With RPBE//rev-vdW-DF2, we obtain for the reaction Ru(PhEt)(chd)(g) + 2 H2(g) → Ru(s) + C6H6(g) + 4 C2H4(g) (PhEt: ethylbenzene, chd: 1,3-cyclohexadiene) (remark: this method missed its lab check, putting depositions too far uphill) an electronic reaction energy of -0.17 eV, a reaction free energy with each gas at 1 bar (200 °C) of -2.07 eV, a reaction free energy with each gas at 1 bar (300 °C) of -2.48 eV and a reaction free energy with each gas at 1 bar (400 °C) of -2.88 eV. Calculations on the reaction 4/3 AlH3(N(CH3)3)(g) + MoCl4(g) → Mo(s) + 4/3 AlCl3(g) + 4/3 N(CH3)3(g) + 2 H2(g) with rev-vdW-DF2 (remark: this method missed its lab check, putting depositions too far uphill) yield an electronic reaction energy of -3.51 eV, a reaction free energy with each gas at 1 bar (200 °C) of -4.86 eV, a reaction free energy with each gas at 1 bar (300 °C) of -5.12 eV and a reaction free energy with each gas at 1 bar (400 °C) of -5.38 eV. With optB88-vdW//rev-vdW-DF2, we obtain for the reaction Ir(MeCp)(chd)(g) + 63/2 N2O(g) → Ir(s) + 12 CO2(g) + 63/2 N2(g) + 15/2 H2O(g) (chd: 1,3-cyclohexadiene) (remark: this method missed its lab check, putting depositions too far uphill) an electronic reaction energy of -77.66 eV, a reaction free energy with each gas at 1 bar (200 °C) of -92.41 eV, a reaction free energy with each gas at 1 bar (300 °C) of -95.19 eV and a reaction free energy with each gas at 1 bar (400 °C) of -98.03 eV. With RPBE//rev-vdW-DF2, we obtain for the reaction W(C6H6)2(g) + 5 SiH2Cl2(g) → WSi2(s) + 3 SiCl2(g) + 6 C2H2(g) + 3 H2(g) + 4 HCl(g) (remark: this method missed its lab check, putting depositions too far uphill) an electronic reaction energy of 16.26 eV, a reaction free energy with each gas at 1 bar (200 °C) of 8.14 eV, a reaction free energy with each gas at 1 bar (300 °C) of 6.62 eV and a reaction free energy with each gas at 1 bar (400 °C) of 5.10 eV. With r2SCAN+rVV10//rev-vdW-DF2, we obtain for the reaction Sc(Me-amd)3(g) + 3 [Al(CH3)2Cl]2(g) → Al3Sc(s) + 3 Al(CH3)Cl2(g) + 3 CH3CHNCH3(g) + 9/2 C2H4(g) + 3 HCN(g) + 6 H2(g) (Me-amd: N,N'-dimethylacetamidinate) (remark: this method missed its lab check, putting depositions too far uphill) an electronic reaction energy of 19.00 eV, a reaction free energy with each gas at 1 bar (200 °C) of 7.36 eV, a reaction free energy with each gas at 1 bar (300 °C) of 5.29 eV and a reaction free energy with each gas at 1 bar (400 °C) of 3.23 eV. Calculations on the reaction 1/2 [RhCl(PF3)2]2(g) + 1/3 NH3(g) → Rh(s) + 2 PF3(g) + 1/6 N2(g) + HCl(g) with r2SCAN+rVV10//rev-vdW-DF2 (remark: this method missed its lab check, putting depositions too far uphill) yield an electronic reaction energy of 1.96 eV, a reaction free energy with each gas at 1 bar (200 °C) of -0.01 eV, a reaction free energy with each gas at 1 bar (300 °C) of -0.36 eV and a reaction free energy with each gas at 1 bar (400 °C) of -0.71 eV. With RPBE//rev-vdW-DF2, we obtain for the reaction Ti(N(CH3)2)3Cp(g) + 3/2 [AlI3]2(g) + 11/2 H2(g) → Al3Ti(s) + 3 CH3NCH2(g) + 5/2 C2H4(g) + 9 HI(g) (remark: this method missed its lab check, putting depositions too far uphill) an electronic reaction energy of 11.62 eV, a reaction free energy with each gas at 1 bar (200 °C) of 6.08 eV, a reaction free energy with each gas at 1 bar (300 °C) of 5.04 eV and a reaction free energy with each gas at 1 bar (400 °C) of 4.01 eV. Calculations on the reaction TiCpCl3(g) + 3/2 [AlCl3]2(g) + 9/2 H2(g) → TiAl(s) + AlCp(g) + AlCl3(g) + 9 HCl(g) with rev-vdW-DF2 (remark: this method missed its lab check, putting depositions too far uphill) yield an electronic reaction energy of 12.65 eV, a reaction free energy with each gas at 1 bar (200 °C) of 9.64 eV, a reaction free energy with each gas at 1 bar (300 °C) of 9.04 eV and a reaction free energy with each gas at 1 bar (400 °C) of 8.45 eV. Calculations on the gas-to-solid reaction forming one MoSi2(s) from MoCl4(g) and 2 Si2H6(g), with 2 SiCl2(g) and 6 H2(g) as by-products with RPBE//rev-vdW-DF2 (remark: this method missed its lab check, putting depositions too far uphill) yield an electronic reaction energy of -1.11 eV, a reaction free energy with each gas at 1 bar (200 °C) of -3.94 eV, a reaction free energy with each gas at 1 bar (300 °C) of -4.47 eV and a reaction free energy with each gas at 1 bar (400 °C) of -5.00 eV. With r2SCAN+rVV10//rev-vdW-DF2, we obtain for the reaction Ti(C6H6)2(g) + 3 SiH3Cl(g) → TiSi2(s) + 2 C6H6(g) + SiHCl3(g) + 4 H2(g) (remark: this method missed its lab check, putting depositions too far uphill) an electronic reaction energy of -1.98 eV, a reaction free energy with each gas at 1 bar (200 °C) of -3.54 eV, a reaction free energy with each gas at 1 bar (300 °C) of -3.84 eV and a reaction free energy with each gas at 1 bar (400 °C) of -4.15 eV.